According to r2SCAN, BaCa2MgIn4 [R-3m] has a resistivity times mean free path along worst axis of 59.5 ×10⁻¹⁶ Ω m². According to r2SCAN, Al3ZnCa [No. 119] has a resistivity times mean free path along worst axis of 50.0 ×10⁻¹⁶ Ω m².